When tetragonal Ni4CuAl5 [P4/mmm, No. 123] is calculated with DFT-r2SCAN, the σ_abs/V for a small spherical nanoparticle in water at λ = 400–700 nm is 19 μm²/μm³ and the σ_abs/V for a small spherical nanoparticle in water at λ = 700–1350 nm is 9.3 μm²/μm³.

When orthorhombic Mg5Pt2Bi2 [Cmce, No. 64] is calculated with DFT-r2SCAN, the σ_abs/V for a small spherical nanoparticle in water at λ = 400–700 nm is 14 μm²/μm³ and the σ_abs/V for a small spherical nanoparticle in water at λ = 700–1350 nm is 3.7 μm²/μm³.

We ran DFT-r2SCAN on orthorhombic La6RhZn5 [Immm, No. 71] and found that its σ_abs/V for a small spherical nanoparticle in water at λ = 400–700 nm is 18 μm²/μm³ and its σ_abs/V for a small spherical nanoparticle in water at λ = 700–1350 nm is 5.5 μm²/μm³.

When orthorhombic SrAgIn [Pnma, No. 62] is calculated with DFT-r2SCAN, the σ_abs/V for a small spherical nanoparticle in water at λ = 400–700 nm is 20 μm²/μm³ and the σ_abs/V for a small spherical nanoparticle in water at λ = 700–1350 nm is 5.0 μm²/μm³.

We ran DFT-r2SCAN on monoclinic Ba2Pd3Ga2 [C2/m, No. 12] and found that its σ_abs/V for a small spherical nanoparticle in water at λ = 400–700 nm is 21 μm²/μm³ and its σ_abs/V for a small spherical nanoparticle in water at λ = 700–1350 nm is 6.9 μm²/μm³.

We ran DFT-r2SCAN on orthorhombic LaYAl2 [Imm2, No. 44] and found that its σ_abs/V for a small spherical nanoparticle in water at λ = 400–700 nm is 14 μm²/μm³ and its σ_abs/V for a small spherical nanoparticle in water at λ = 700–1350 nm is 4.3 μm²/μm³.

We ran r²SCAN+rVV10 on monoclinic PdAsTe4 [P2/m, No. 10] and found that its σ_abs/V for a small spherical nanoparticle in water at λ = 400–700 nm is 12 μm²/μm³ and its σ_abs/V for a small spherical nanoparticle in water at λ = 700–1350 nm is 4.0 μm²/μm³.

We ran DFT-r2SCAN on Pt5Sn [R32] and found that its σ_abs/V for a small spherical nanoparticle in water at λ = 400–700 nm is 17 μm²/μm³ and its σ_abs/V for a small spherical nanoparticle in water at λ = 700–1350 nm is 3.8 μm²/μm³.